At the HSE06 level, Sr2ZnO2Br2 (space group C2/m, no. 12) (+1% equibiaxial strain in (100), other strain components zero) shows a computed Eg^dir of 5.092 eV.
At the PBEsol level, Mg3Zn3S2Te3Se (space group Cm, no. 8) (+2% [010] uniaxial strain) shows a computed Eg^dir of 1.524 eV.
At the AK13 level, MgZn2In2Se6 (space group P1) (+2% biaxial strain in the (100) plane, other dimensions held) shows a computed Eg^dir of 2.114 eV.
At the PBEsol level, GaAlIn2SbAs3 (space group Pmm2, no. 25) (remark: doubtful: the gap is so narrow that the bands may be crossed or inverted) shows a computed Eg^dir of 0.114 eV.
At the HSE06 level, ordered Cd0.5Zn0.5S (space group P63mc, no. 186) shows a computed Eg^dir of 2.314 eV.
According to HSE06, Sr2HgGe (space group Fm-3m) has a computed Eg^dir of 0.431 eV.
At the N12 level, CdZn3Se2Te2 (space group R3m, no. 160) (+2.25% [11-20] uniaxial strain) (remark: doubtful: the gap is so narrow that the bands may be crossed or inverted) shows a computed Eg^dir of 0.067 eV.
According to HSE06, NaGaO2 (space group I-42d) has a computed Eg^dir of 4.529 eV.
At the evGW0@r²SCAN level, Rb2SeBr4 (space group I4/mmm, no. 139) (under biaxial strain of +2% in the (110) plane) shows a computed Eg^dir of 4.582 eV.
According to GW (G0W0@HSE06), CaZn2PI3 (space group Pm, no. 6) has a computed Eg^dir of 4.105 eV.
At the HSE06 level, K2ZnGeCl6 (space group R3, no. 146) shows a computed Eg^dir of 4.907 eV.
According to PBEsol+SOC, SnGe3SeTe3 (space group R3m, no. 160) (remark: doubtful: the gap is so narrow that the bands may be crossed or inverted) has a computed Eg^dir of 0.226 eV.
When unstrained GaSb (F-43m) is measured, the band gap is 0.67 eV (298 K). At the HSE06 level, zinc-blende gallium antimonide (under biaxial strain of -1% in the (001) plane) shows a computed Eg^dir of 0.854 eV, a total energy per atom referenced to zero strain of 1.927 meV per atom and a mean in-plane normal stress in the tension-positive convention of -0.983 GPa.
At the HSE06+D3 level, TiAs2S6 (space group R3, no. 146) (under biaxial strain of -1.5% in the (0001) plane) shows a computed Eg^dir of 2.252 eV, a total energy per atom referenced to zero strain of 3.517 meV per atom and a mean in-plane normal stress in the tension-positive convention of -1.326 GPa.
At the DD-RSH-CAM level, CsIrS2 (space group R-3m, no. 166) shows a computed Eg^dir of 2.786 eV.
At the r2SCAN level, InAl3P2As2 (space group R3m, no. 160) (under biaxial strain of -1% in the (0001) plane) shows a computed Eg^dir of 2.226 eV.